Computed values

SiHOC(CH3)(CHC(CH3)(O)) on the Co/Si-terminated CoSi2(110) surface; rev-vdW-DF2 (remark: this method missed its lab check); formation energy referenced to gas-phase CH4, H2O, SiH4 and H2: 2.96 eV
CH2* → CH* + H* on Ir(111); harmonic transition-state theory on RPBE//rev-vdW-DF2 (remark: the saddle is mainly another motion than the bond's breaking); log10 of the rate constant of the forward reaction in s⁻¹ at 200 °C: 11.9; log10 of the rate constant of the forward reaction in s⁻¹ at 300 °C: 12.0; log10 of the rate constant of the forward reaction in s⁻¹ at 400 °C: 12.1; log10 of the reverse rate coefficient in s⁻¹ per surface site at 300 °C, for unit coverages of the reacting species: 5.5
post-reaction complex of the ligand exchange SiCl(CH3)3 + AlH3 → SiH(CH3)3 + AlH2Cl in the gas phase, 2S+1 = 1; PW6B95-D3(BJ)//ωB97X-D3(BJ) (remark: not checked against measurements); H − H(separated reactants) at 298 K: -97.7 kJ mol⁻¹
m-HfO2 (-111) slab in vacuum (P21/c, 5 cation layers), adsorbate density 1 HCl/44 Å² on each face; one-shot HSE06 on r²SCAN+rVV10 orbitals and geometries (remark: not checked against measurements; sensitive to the arrangement of H; the k-mesh can miss a band edge); VBM depth below the mean vacuum level of the two faces: 7.95 eV; Eea averaged over the two sides: 2.29 eV; calculated band gap (counting any surface states): 5.66 eV
wurtzite Al0.67Sc0.33N doped with Mg on 12.5% of cation sites and charge-compensated by vacancies on 4.17% of the N sites, σ = 0, single SQS configuration, Al26Sc16Mg6N46; r²SCAN; static dielectric tensor component ε11 = ε22 at constant strain (3 ∥ c): 9.82; ε33^S (static): 14.82
aluminum [Fm-3m, No. 225], free-standing 0.92 nm thick (111) film, 4 ML, T = 300 K, I ∥ [1-21]; PBEsol on rescaled r²SCAN geometries (remark: not checked against measurements); Sharvin conductance per unit width: 16.5 G₀/nm; ballistic conductance per unit cross-sectional area: 1.38 ×10¹⁵ S/m²; ballistic G/A as a fraction of the bulk value: 0.921; electrical conductivity normalized to the bulk value for the same constant relaxation time: 0.758
an isolated pair of neutral C and Ga atoms, lowest electronic state found; scalar-relativistic r²SCAN; highest occupied molecular orbital energy at a separation of 0.4 Å: -6.18 eV; highest occupied molecular orbital energy at a separation of 0.45 Å: -7.32 eV; highest occupied molecular orbital energy at a separation of 0.5 Å: -7.22 eV; highest occupied molecular orbital energy at a separation of 0.6 Å: -7.30 eV; highest occupied molecular orbital energy at a separation of 0.7 Å: -7.01 eV; highest occupied molecular orbital energy at a separation of 0.8 Å: -7.00 eV
InGaZnO4 in a low-density amorphous state at 5.53 g/cm³, In atom (neighbours O at 2.09, 2.10, 2.20, 2.20, 2.20 and 2.49 Å; nearest metal Ga at 3.12 Å), quenched structure 1, no defects; r²SCAN ΔSCF (remark: not checked against measurements; a learned potential made the glass); In 3d core-level binding energy shift relative to the In average in the defect-free film: -0.13 eV
Na + Ru system (two neutral atoms in free space), lowest unrestricted SCF solution located; scalar-relativistic r²SCAN; number of spin-up minus spin-down electrons with the atoms 0.25 Å apart: 1; number of spin-up minus spin-down electrons with the atoms 0.3 Å apart: 1; number of spin-up minus spin-down electrons with the atoms 0.35 Å apart: 1; number of spin-up minus spin-down electrons with the atoms 0.4 Å apart: 1; number of spin-up minus spin-down electrons with the atoms 0.45 Å apart: 1; number of spin-up minus spin-down electrons with the atoms 0.5 Å apart: 1
HfO2:Sc (Pca2₁, 12.5% cation-site substitution, 3.12% of O sites vacant for charge balance), zero stress, single Hf28Sc4O62 SQS, homogeneous polarization switching via Pbcm, O ions crossing the cation planes; r²SCAN+rVV10; average displacement of the anions with respect to the cations: 0.735 angstrom; average dynamical charge per anion along the switching path: -2.03 e
atomic Cl adsorbed on Al-terminated θ-CuAl2(001) precovered with 13.7 O per nm², surface cell area 1.46 nm²; r²SCAN+rVV10//rev-vdW-DF2 (remark: the same calculation in rev-vdW-DF2 missed its lab check on clean surfaces; the surface itself rearranges; the layer rearranges into a lower form than its reference; the layer has a lower arrangement that the search missed; may include a further rebuilding of the surface); ΔE_ads (negative for stable adsorption): -4.57 eV; ΔΔE_ads vs. clean surface (positive = weaker binding): -0.66 eV
fluorine as an impurity at the Σ = 11 (113) symmetrical tilt boundary about [1-10] in b.c.c. molybdenum, interstitial dopant, areal concentration 3.04×10¹⁸ m⁻²; PBEsol + Landauer transport (remark: the same calculation in r2SCAN missed its lab check on pure metals' clean boundaries; the solute changed the boundary's structure; may not be converged); added area-specific resistance vs. the undoped boundary: 0.194 fΩ m²; specific resistance: 1.01 fΩ m²; mean reflection coefficient for electrons: 56.0 %; G/A (Landauer): 0.5540 ×10¹⁵ S/m²